Computed values

DFT (r2SCAN) predicts that InVO2(SeO3)2 in Pm, no. 6 (remark: has imaginary modes) has a high-frequency relative permittivity of 4.08, a n of 2.02, a n_max − n_min of 0.434, an electronic zero-frequency reflectivity R(0) of 0.114, an α_el of 20.4 Å³ per formula unit and a highest polar LO phonon frequency of 1053 cm^-1.
DFT (r2SCAN) predicts that Ru3Al2B2 in Cmmm, no. 65 has a plasma frequency of 4.0 eV, a Fermi velocity v_F (rms) of 0.44 ×10⁶ m/s, a logarithmic moment ω_ln of the Eliashberg function of 15 meV, an α²F(ω)/ω-weighted RMS phonon energy of 23 meV, a λ⟨ω²⟩ of 510 meV² and a phonon energy at which the cumulative electron-phonon coupling λ(ω) reaches half its total of 14 meV.
r²SCAN+rVV10 predicts that InSbTe3 in R3m, no. 160 (T/K = 300) has a lattice heat conductivity of 0.75 W/mK, a lattice thermal conductivity κ_pure of isotopically pure material of 0.75 W/mK, a lattice thermal conductivity at a grain size of 100 nm of 0.64 W/mK, a phonon thermal diffusivity D_ph of 0.59 mm²/s, a constant-volume heat capacity of 1.27 MJ/(m³ K) and a heat-capacity-weighted anharmonic linewidth-to-frequency ratio in percent of 5.7.
r²SCAN+U predicts that alpha-nickel pyrophosphate has a mean force-constant self-term for Ni of 189 N/m, a mean force-constant self-term for P of 1012 N/m and a mean force-constant self-term for O of 375 N/m.
DFT (r2SCAN) predicts that ScGaMoO6 in P4_2nm, no. 102 has a maximum TSM electromechanical coupling k² of 4.7 %, a maximum clamped-film piezoelectric constant e_31,f of 1.57 C/m2 and a maximum energy harvesting figure of merit of 6.1 GPa.
r²SCAN+rVV10 gives Cd3BeSe4 in P-43m a mean vibrational wavenumber of the Cd sublattice of 102 cm^-1, a mean vibrational wavenumber of the Be sublattice of 409 cm^-1 and a mean vibrational wavenumber of the Se sublattice of 153 cm^-1.
r²SCAN+U predicts that Ba3Fe2WO9 in P6_3mc, no. 186 has a √⟨u_c²⟩ of O at 298 K of 0.091 Å and an rms thermal displacement of O atoms normal to the c axis at 298 K of 0.089 Å.
DFT (r2SCAN) gives TaRhGe in F-43m, no. 216 (T/K = 300) a median heat-carrier MFP of 75 nm, a median heat-carrier speed of 2.7 km s⁻¹ and a median lifetime of heat-carrying phonons of 21 ps.
DFT (r2SCAN) predicts that BiInTa2O8 in P-1, no. 2 has a mean force-constant self-term for Bi of 179 N/m, a mean force-constant self-term for In of 242 N/m, a mean force-constant self-term for Ta of 485 N/m and a mean force-constant self-term for O of 209 N/m.
DFT (r2SCAN) predicts that europium calcium oxyborate in Cm, no. 8 has a net magnetic moment μ of 0.33 μB/atom.
DFT (r2SCAN) gives RhTaO4 in I4_1md, no. 109 an E above hull of 12 meV/atom, a cohesive energy of the solid of 6.31 eV/atom, a D_calc of 8.58 g cm⁻³ and a DFT+SOC formation energy of -2.184 eV/atom.
DFT (r2SCAN) predicts that FeSi4P4 in P1 (at 300 K) has a phonon thermal conductivity along the a axis of 45 W/mK, a κ_L along b of 44 W/mK and a κ_L along c of 46 W/mK.
DFT (r2SCAN) gives TiW7 in P4/mmm, no. 123 a phonon free energy at 50 K of 33 meV/atom, a phonon free energy at 100 K of 30 meV/atom, a phonon free energy at 200 K of 14 meV/atom, a phonon free energy at 298 K of -13 meV/atom, a phonon free energy at 600 K of -139 meV/atom and a phonon free energy at 1000 K of -365 meV/atom.
r²SCAN with spin–orbit coupling gives BaAgAuSiTe4 in C2 (remark: The undoped crystal's own electrons and holes change the coefficient by 10 μV/K or more up to 10¹⁸ per cm³ at 300 K, up to 10¹⁹ at 600 K and up to 10¹⁹ at 900 K, and the second set's often at heavier doping and lower temperature too. Those values hang on the gap, and on giving electrons and holes the same relaxation time. r2SCAN usually makes a gap too narrow. HSE06 gives these bands a gap of 0.44 eV) an intrinsic thermopower at 300 K with a scattering rate proportional to the density of states of -121 μV/K, an intrinsic thermopower at 600 K with a scattering rate proportional to the density of states of 19 μV/K and an intrinsic thermopower at 900 K with a scattering rate proportional to the density of states of 39 μV/K.
r²SCAN with spin–orbit coupling predicts that n-type conduction in magnesium selenide in R3m, no. 160 has a thermopower at 300 K for a doping level of 1e+18 cm⁻³ of -299 μV/K, a thermopower at 300 K for a doping level of 1e+19 cm⁻³ of -125 μV/K and a thermopower at 300 K for a doping level of 1e+20 cm⁻³ of -32 μV/K.
r²SCAN with spin–orbit coupling predicts that n-type conduction in Sn2B2O5 in P1, no. 1 has a thermopower at 900 K for a doping level of 1e+18 cm⁻³ of -686 μV/K, a thermopower at 900 K for a doping level of 1e+19 cm⁻³ of -488 μV/K, a thermopower at 900 K for a doping level of 1e+20 cm⁻³ of -292 μV/K and a thermopower at 900 K for a doping level of 1e+21 cm⁻³ of -106 μV/K.
DFT (r2SCAN) gives YBi(PO4)2 in I-4m2, no. 119 (T/K = 300) a phonon thermal conductivity along the a axis of 6.0 W/mK, a κ_L along b of 6.0 W/mK and a κ_L along c of 9.2 W/mK.
HSE06 with spin–orbit coupling predicts that n-type conduction in Ba2ZrTaS6 in P2_1/c, no. 14 has a (S²σ/τ)_max at T = 300 K of 1.9 ×10¹⁰ W/(m K² s), a (S²σ/τ)_max at T = 600 K of 7.3 ×10¹⁰ W/(m K² s) and a (S²σ/τ)_max at T = 900 K of 15 ×10¹⁰ W/(m K² s).
r²SCAN+U gives Mn6SbO12 in R-3, no. 148 (T/K = 600) (remark: metallic, and in good metals electrons carry most of the heat; the lattice part leaves out scattering by electrons, so may be too high) a phonon thermal conductivity along the a axis of 2.1 W/mK, a κ_L along b of 2.1 W/mK and a κ_L along c of 1.7 W/mK.
DFT-PBEsol predicts that Cu3FeS4 in I-42m, no. 121 has a 300 K current-weighted mean free path of conduction electrons of 3.9 nm and a spin polarisation of the current towards the majority spin of 48 %.
DFT (r2SCAN) predicts that Cu2(AsO4)Cl in P21/m has an E_f of -0.98 eV/atom.
DFT (r2SCAN) predicts that NaSr4Sb3O12 in P2_1/c, no. 14 has an rms atomic displacement of sodium per Cartesian direction at 298 K of 0.081 Å, an rms atomic displacement of strontium per Cartesian direction at 298 K of 0.088 Å, an rms atomic displacement of antimony per Cartesian direction at 298 K of 0.057 Å and an rms atomic displacement of oxygen per Cartesian direction at 298 K of 0.091 Å.
HSE06 with spin–orbit coupling gives n-type conduction in AgCuO2 in C2/m, no. 12 a thermopower at 900 K for a doping level of 1e+18 cm⁻³ of -141 μV/K, a thermopower at 900 K for a doping level of 1e+19 cm⁻³ of -424 μV/K, a thermopower at 900 K for a doping level of 1e+20 cm⁻³ of -380 μV/K and a thermopower at 900 K for a doping level of 1e+21 cm⁻³ of -188 μV/K.
HSE06 with spin–orbit coupling predicts that n-type conduction in CdZn4Te4Se in Imm2, no. 44 has a (S²σ/τ)_max at T = 300 K of 1.4 ×10¹⁰ W/(m K² s), a (S²σ/τ)_max at T = 600 K of 3.9 ×10¹⁰ W/(m K² s) and a (S²σ/τ)_max at T = 900 K of 10 ×10¹⁰ W/(m K² s).